Calculated properties

crystal; system; theory; remark; electron work function [eV]
SnGeBi₄Se₈; atomically thin sheet, +4% biaxial strain in its plane; r2SCAN+D3(BJ); doubtful; 5.93
VI₃ (vanadium triiodide); atomically thin sheet; HSE; doubtful: the run may have ended in a false, metastable or unconverged electronic or spin state; 5.93
ReSeTe; atomically thin sheet; rev-vdW-DF2; -; 4.53
HfZrTaS6; sheet; r2SCAN+rVV10; doubtful; 5.29
MoReSe₄; atomically thin sheet; rev-vdW-DF2; -; 4.38
HfSnTeS₃; atomically thin sheet; HISS; doubtful: this k-mesh is coarse for a metal; 5.84
CrAsS4; sheet; rev-vdW-DF2; -; 5.97
WReSeS₃; atomically thin sheet, +2% uniaxial strain along a shortest lattice vector; r²SCAN; doubtful; 4.09
H₂CoO₂; atomically thin sheet, spins up-up-down; rev-vdW-DF2+SOC; -; 2.16
ordered CdSe₀.₅Te₀.₅; atomically thin sheet; rMS-RPBEl; -; 4.69
HfTaS2Se2; sheet; r²SCAN; -; 5.04
AgF (silver fluoride); atomically thin sheet, -1% biaxial strain in its plane; DFT-LDA; -; 8.08
OsReO₆; atomically thin sheet, +1.6% biaxial strain in its plane; GGA-PBEsol; doubtful; 6.10
MoReS₄; atomically thin sheet, +4.5% biaxial strain in its plane; DFT-LDA; -; 4.75
NbMoS₄; atomically thin sheet, +4% biaxial strain in its plane; r2SCAN+rVV10; -; 6.29
NbO₂ (niobium dioxide); atomically thin sheet; DFT-LDA; -; 5.84